With r2SCAN+rVV10, we obtain for bilayer PdSeS (remark: this method failed a lab check: work of separation) a work of separation of 0.407 J/m².

With r2SCAN+rVV10, we obtain for rock-salt NdSb(100) on a rock-salt ThP(100) substrate a work of separation of 0.99 J/m², a shortest distance across of 3.18 Å and a contact potential of 1.13 eV.

With r2SCAN+rVV10, we obtain for tetragonal Y2Ge2O7(100) on a CaFe2O4-type SrY2O4(100) substrate a work of separation of 1.20 J/m², a shortest distance across of 2.17 Å and an interface dipole of 1.59 eV.

Calculations on F-43m GaP(110) on P63/mmc WS2(0001) with r2SCAN+rVV10 yield a work of separation of 0.25 J/m², a shortest distance across of 3.35 Å and an interface dipole of 0.00 eV.

With r2SCAN+rVV10, we obtain for tetragonal V8N(100) on an orthorhombic LaAsTe(001) substrate (remark: this method failed a lab check: work of separation) a work of separation of 2.75 J/m².

Calculations on rhombohedral Pt2Te3(0001) on a cubic TiW(111) [bcc (111)] substrate with r2SCAN+rVV10 yield a work of separation of 2.57 J/m², a shortest distance across of 2.74 Å and a contact potential of 1.13 eV.

With r2SCAN+rVV10, we obtain for cubic Ir(110) on a hexagonal Pt2Si3(0001) substrate a work of separation of 5.01 J/m², a shortest distance across of 2.33 Å and a contact potential of 0.88 eV.

With r2SCAN+rVV10, we obtain for P4/nmm Ba2OTe(001) on Fd-3m Si(100) a work of separation of 0.71 J/m², a shortest distance across of 2.70 Å and an interface dipole of -2.17 eV.

Calculations on cubic Nb3Ge(110) on a perovskite GdGaO3(100) substrate with r2SCAN+rVV10 (remark: this method failed a lab check: work of separation) yield a work of separation of 2.98 J/m².

Calculations on monoclinic V2O5(001) on a cubic LiCl(100) substrate with r2SCAN+rVV10 yield a work of separation of 0.22 J/m², a shortest distance across of 2.11 Å and an interface dipole of 0.15 eV.

Calculations on Pnma YScO3(100) on Fm-3m CaF2(110) with r2SCAN+rVV10 yield a work of separation of 1.19 J/m², a shortest distance across of 2.17 Å and an interface dipole of 1.96 eV.

With r2SCAN+rVV10, we obtain for hexagonal SrCuAs(10-10) on a cubic GeTe(100) substrate a work of separation of 0.91 J/m², a shortest distance across of 2.60 Å and an interface dipole of -0.29 eV.

Calculations on orthorhombic V2MoO8(010) on an orthorhombic MoO3(100) substrate with r2SCAN+rVV10 yield a work of separation of 0.50 J/m², a shortest distance across of 2.27 Å and an interface dipole of 0.41 eV.

Calculations on hexagonal ZrNi3(10-10) on a TiSi2(111) [Fddd] substrate with r2SCAN+rVV10 yield a work of separation of 3.87 J/m², a shortest distance across of 2.15 Å and a contact potential of 0.31 eV.

Calculations on P63/mcm Hf5Ge3(10-10) on P63/mmc WSe2(0001) with r2SCAN+rVV10 (remark: this method failed a lab check: work of separation) yield a work of separation of 1.29 J/m².

Calculations on Pm-3n W(110) on Pnma Ca2GeO4(100) with r2SCAN+rVV10 (remark: this method failed a lab check: work of separation) yield a work of separation of 2.01 J/m².